Computed values

Compound; Space group; Case; Functional; Remark; Work function [eV]
Sc4InN5; C2/m; (100) surface, 18.4 Å film; PBEsol; -; 3.42
ordered GaTe0.5Se0.5; -; Sb atom occupying a Te lattice site in a sheet, under +0.5% of biaxial strain in its plane, 11.1% Sb; WC; doubtful; 5.59